Computed values

When ScPtAu2 (P4mm) is calculated with DFT (r2SCAN), the mean atoms-in-molecules (AIM) charge on Sc is 1.72 e, the mean atoms-in-molecules (AIM) charge on Pt is -0.85 e and the mean atoms-in-molecules (AIM) charge on Au is -0.43 e.